DFT results

Formula & Symmetry & Case & Theory & Remark & Result \\
\hline
RbKMn$_2$Cl$_6$ & Cmmm, no. 65 & - & hybrid DFT (HSE06) & - & maximum site-projected spin moment 4.500 μ_B \\
Fr2TlRhF6 & Fm-3m & - & PET-MAD-S 1.6 (machine-learned potential) & - & average volume per atom 20 Å3/atom \\
Al8GaB15P24 & P3m1 & - & DFT (r2SCAN) & - & calculated largest energy gap near the Fermi level 0.477 eV; calculated energy gap between occupied and unoccupied states 0.477 eV \\
CsC & Pnma, no. 62 & P incorporated on the C sublattice (P$_{\mathrm{C}}$) (6-fold site), on 1 of 16 sublattice sites & hybrid DFT (HSE06) & - & calculated largest energy gap near the Fermi level 2.233 eV; calculated energy gap between occupied and unoccupied states 1.097 eV; cell spin magnetic moment 1 μ_B; maximum site-projected spin moment 0.255 μ_B \\
Ca2PdIn & P4/mmm & Pb substituting for In, 1 in 8 & r2SCAN+SOC & doubtful: it includes the strain energy of another functional's geometry & substitution energy E$_{sub}$ -0.3 eV \\
Si$_3$GeO$_8$ & P2$_1$2$_1$2, no. 18 & - & DFT (PBEsol) & - & hole effective mass (harmonic mean over directions) 2.846 m0; formation energy referenced to the P212121 phases of SiO$_2$ and GeO$_2$ 9.138 meV atom⁻¹ \\
Pb$_5$SSe$_4$ & I4/m, no. 87 & Sb incorporated on the Pb sublattice (Sb$_{\mathrm{Pb}}$) (next to 2 S and 4 Se), on 1 of 15 sublattice sites & hybrid DFT (HSE06) & - & calculated largest energy gap near the Fermi level 0.630 eV; calculated energy gap between occupied and unoccupied states 0.000 eV \\
NiAlNO & P4/nmm, no. 129 & - & HSE12s & doubtful & calculated band gap 0.2 eV \\